Calculated properties

When trigonal S7 Sb4 Si1 (P-3m1) is calculated with rev-vdW-DF2, the bulk modulus B is 39 GPa. We ran DFT (LDA) on cubic Al1 Ni1 Ru2 (Fm-3m) and found that its electronic DOS in a window of about ±0.2 eV centered on the Fermi energy is 1.145 states/eV per atom and its ⟨vF⟩ is 2.745 10⁵ m/s. When trigonal O30 W6 Zr7 (P3) is calculated with BLYP, the formation energy is -2.95 eV atom⁻¹. We ran EAM (force field) on Co2AgCu (Cm) and found that its transverse acoustic velocity vT in polycrystalline form is 2.113 km/s and its Debye characteristic temperature from elastic data is 300.4 K. When trigonal S3 Se3 Sn1 Zr2 (P3m1) is calculated with rev-vdW-DF2, the volume per atom is 23.9 Å³/atom. When β-quartz germanium(IV) oxide (P6222) is calculated with DFT (r2SCAN) (remark: doubtful), the hole effective mass (harmonic mean over directions) is 3.505 m₀. We ran DFT (r2SCAN) on Nb4GaC2P (P-6m2) (at 3 GPa) and found that its volume per atom is 13.9 Å³/atom. We ran CHGNet 0.3.0+D3(BJ) (machine-learned potential) on monoclinic C4H21NO6 (P21/m) (P = 1 GPa) (remark: without LO-TO splitting) and found that its highest-frequency Γ mode without LO–TO splitting is 3230 cm⁻¹. When Sn2Cd2S3Se (Pmm2) (on the lattice of Pb2Cd2S3Se) is calculated with hybrid DFT (HSE06), the average nearest-neighbor distance is 2.667 Å and the Sn-site bond length averaged over the 4 nearest neighbours is 2.843 Å. We ran MACE-MPA-0 (machine-learned potential) on SrAgSn (P-6m2) and found that its G_Hill is 24.86 GPa, its VRH Young's modulus is 60.98 GPa, its stiffness matrix element C11 is 87.08 GPa, its stiffness matrix element C12 is 30.63 GPa, its stiffness matrix element C13 is 19.43 GPa and its stiffness matrix element C33 is 44.20 GPa. We ran PET-OMat-S (machine-learned potential) on monoclinic As4 Ca3 Hg2 (C2/m) (lattice fixed to that of Ca3Zn2As4) and found that its G_Hill is 28.27 GPa, its VRH Young's modulus is 73.50 GPa, its νH is 0.300, its longitudinal acoustic velocity (polycrystalline average) is 3.848 km/s, its transverse acoustic velocity vT in polycrystalline form is 2.057 km/s and its Debye characteristic temperature from elastic data is 241.7 K. We ran HSE03 on Pt6NiBi (P4/mmm) (remark: doubtful: the run may have ended in a false, metastable or unconverged electronic or spin state) and found that its lowest zone-centre optic mode frequency (negative when imaginary) is -172.2 cm⁻¹. We ran DFT (r2SCAN) on cubic Co1 Ge1 Ir1 Sc1 (F-43m) (lattice fixed to that of ScIrCoSn) and found that its average nearest-neighbor distance is 2.754 Å and its Ge-site bond length averaged over the 8 nearest neighbours is 2.754 Å. When Ti3Ni3PtP4 (Cm) is calculated with BEEF-vdW, the hole effective mass (harmonic mean over directions) is 1.227 m₀. We ran DFT (LDA) on tetragonal Cd1 Ni1 Pt4 (P4/mmm) and found that its volume per atom is 14.4 Å³/atom. We ran hybrid DFT (HSE06) on stannite CZGeS and found that its cell length a is 5.302 Å, its unit cell dimension c is 10.73 Å, its density is 4.331 g/cm^3, its average nearest-neighbor distance is 2.272 Å, its shortest bond length from Cu to its first coordination sphere is 2.309 Å and its distance from copper to the furthest atom in its first coordination sphere is 2.309 Å. Experiment gives Cu2ZnGeS4 (I-42m) a = 5.342 Å (reported as stannite, Cu/Zn disorder likely, X-ray diffraction) and a density of 4.354 g/cm³ (stannite, 300 K, X-ray).